Simulation summary

| crystal | space group | method | remark | energy measured from that of the Imma ordering with an unlike-pair fraction of 46% [meV/atom] |
|---|---|---|---|---|
| MgAg2TeSe4 | P2/m | HSE06 | doubtful: it includes the strain energy of another functional's geometry | -0.711 |